{"formula": "amorphous oxide of Ga and Zn in the atomic ratio 1:1", "case": "O atom (bonded to 1 Ga and 3 Zn; 2.63 Å from the defect) at an O vacancy holding one H (charge +1; as H on metal; the missing O was bonded to 1 Ga and 3 Zn; nearest metals Zn at 1.9 Å, Zn at 1.9 Å, Ga at 2.0 Å, Zn at 2.4 Å and Zn at 3.7 Å)", "xc": "LAK on r2SCAN geometries", "remark": "such values missed their lab check; a learned potential made the glass", "¹⁷O NMR quadrupolar coupling parameter C_Q [MHz]": -1.58}
{"formula": "(100) silicon with a 2×1 dimer reconstruction and every dimer atom singly F-terminated", "case": "etch step (*O)(*Si)(*SiF)SiF + HF(g) → (*O)(*Si)SiF2 + *SiHF (HF breaking the Si-Si dimer bond; O inserted in one of its back bonds), 1.18 nm² cell", "xc": "HSE06-D3(BJ)//r2SCAN+rVV10 with a ωB97M-V cluster correction", "remark": "not checked against measurements", "reactant adsorption energy (negative if bound) [eV]": -0.38}
{"formula": "a vacancy of O at the 180° domain wall on (010) in polar orthorhombic (Pca21) HfO2", "case": "with the tetragonal pattern kept and the polar layers in register, at -1% biaxial strain across the polar axis, charge 0, defect at (0.25, 0.25, 0.25) of the non-polar parent's cell, 4-fold O site, one defect per 53 Å² of wall", "xc": "r2SCAN on r2SCAN+rVV10 geometries", "remark": "not checked against measurements", "E_bind (defect–wall, positive when attractive) [eV]": -0.002, "absolute value of the defect energy difference between the two domains [eV]": 0.001}
{"formula": "trimolybdenum silicide", "sg": "Pm3̄n, cubic", "case": "Nb diffusion via vacancies, on Mo's site, paired with a vacancy of Mo", "xc": "PBEsol on r2SCAN geometries", "remark": "not checked against measurements", "Eb(solute–vacancy), with Eb > 0 for attraction [eV]": 0.11}
{"formula": "amorphous In2O3 (in cells of 150 atoms)", "xc": "r2SCAN", "remark": "a learned potential made the glass", "fraction of In atoms with coordination number 5 [%]": 38, "fraction of In atoms with coordination number 6 [%]": 59, "fraction of In atoms with coordination number 7 [%]": 3}
{"formula": "Sn atom inserted into amorphous Ti₃₈B₂₅N₃₇", "case": "relaxed from the largest voids, mean over sites", "xc": "RPBE on r2SCAN geometries", "remark": "not checked against measurements; a learned potential made the glass", "E_sol (ref. bulk Sn) [eV]": 1.97}
{"formula": "Si monovacancy near the interface between HfO₂ and Si(001)", "case": "0.3 Å into the Si from interface 2, the lower (001) face of Si against HfO2, at a site bonded to 2 O + 2 Si", "xc": "HISS", "remark": "one site in one model; the defect moves or rebonds away from this site; includes a wider rearrangement of the stack; the same calculation in HSE06 missed its lab check", "effective Hubbard correlation energy U of the defect at charge +1 [eV]": -2.30, "effective Hubbard correlation energy U of the defect at charge 0 [eV]": 2.44}
{"formula": "one N2 molecule on free-standing graphene with a divacancy", "xc": "RPBE-D3(0) on r2SCAN+rVV10 geometries", "remark": "r2SCAN+rVV10 missed its lab check on the few such cases measured; bonds of the sheet break open; one such state, which may not be the lowest", "energy of the chemisorbed state relative to the free gas molecule [eV]": -3.89}